With r2SCAN+rVV10, we obtain for the reaction B-C + H2O → B-OH + H-C of one molecule with one B-C bond in amorphous SiBCN with 8 at.% H (Si₂₈B₂₄N₅₄C₈H₁₀ model) (at one 1.55 Å bond picked as typical, with the attacked B bonded to 2 N and 1 C, and the leaving C to 2 B and 2 Si at angles of 99°, 111° and 118° to the bond, in the product) (remark: the glass is a bond-switching model) a Bader charge on the attacked B atom of 2.32 e, an atoms-in-molecules (AIM) net charge of the leaving carbon of -2.09 e, a net Bader charge on the reacting molecule's O of -1.44 e and a Bader effective charge of the H atom that undergoes transfer of -0.02 e.
Calculations on the reaction B-O + HCl → B-Cl + H-O of one molecule with one B-O bond in BPSG (Si₂₈B₆P₄O₇₅ model, Si:B:P = 14:3:2) (in the product formed at one bond taken as typical, 1.38 Å long, attacked B 3-fold coordinated by O, leaving O attached to 1 B and 1 P at 142° from the bond) with r2SCAN+rVV10 (remark: the glass is a bond-switching model) yield a Bader charge on the attacked B atom of 2.34 e, an atoms-in-molecules (AIM) net charge of the leaving oxygen of -1.44 e, a net Bader charge on the reacting molecule's Cl of -0.72 e and a Bader effective charge of the H atom that undergoes transfer of 0.67 e.